DFT results

Calculations on hcp Cu (space group P63/mmc) (at 3 GPa) with r2SCAN meta-GGA yield a density of electronic states g(E) within roughly 0.2 eV on either side of the Fermi level of 0.296 states/eV per atom.
With DFT (PBE), we obtain for bcc columbium a density of electronic states g(E) within roughly 0.2 eV on either side of the Fermi level of 1.532 states/eV per atom and an average band velocity magnitude at E_F of 5.544 10⁵ m/s.
With DFT-LDA, we obtain for ordered W0.5Mo0.5 (space group Cmmm) a density of electronic states g(E) within roughly 0.2 eV on either side of the Fermi level of 0.534 states/eV per atom.
With r2SCAN meta-GGA, we obtain for YbNi2SiGe (space group I4mm) a density of electronic states g(E) within roughly 0.2 eV on either side of the Fermi level of 0.588 states/eV per atom.
With DFT-LDA, we obtain for ZrTi3NbN5 (space group I4mm) (-1.5% equibiaxial strain in (001)) a density of electronic states g(E) within roughly 0.2 eV on either side of the Fermi level of 0.368 states/eV per atom.
With DFT (PBEsol), we obtain for Hf2Au (space group I4/mmm) a density of electronic states g(E) within roughly 0.2 eV on either side of the Fermi level of 0.361 states/eV per atom and an average band velocity magnitude at E_F of 4.939 10⁵ m/s.
With r2SCAN meta-GGA, we obtain for PbSiCSn (space group P3m1) (using the GeSiCSn cell parameters) a density of electronic states g(E) within roughly 0.2 eV on either side of the Fermi level of 0.269 states/eV per atom.
With DFT (PBEsol), we obtain for ordered Ca0.5Sr0.5RuO3 (space group Amm2) a density of electronic states g(E) within roughly 0.2 eV on either side of the Fermi level of 0.681 states/eV per atom, a spin polarisation near the Fermi level of 0.38 % and a maximum local spin moment of 0.044 μ_B.
With DFT (PBE), we obtain for SbNbP2Cl2 (space group P-6m2) a density of electronic states g(E) within roughly 0.2 eV on either side of the Fermi level of 0.487 states/eV per atom.
Calculations on molybdenum boron carbide (space group I-4m2) with TPSS yield a density of electronic states g(E) within roughly 0.2 eV on either side of the Fermi level of 0.449 states/eV per atom.
Calculations on CoNi4Cu5 (space group P-6m2) with DFT (PBE) yield a density of electronic states g(E) within roughly 0.2 eV on either side of the Fermi level of 0.885 states/eV per atom, a spin polarisation near the Fermi level of -23.53 % and a maximum local spin moment of 1.666 μ_B.
With DFT (PBEsol), we obtain for Sc2Y2AlN5 (space group R3m) (using the Sc2In2AlN5 cell parameters) a density of electronic states g(E) within roughly 0.2 eV on either side of the Fermi level of 0.019 states/eV per atom.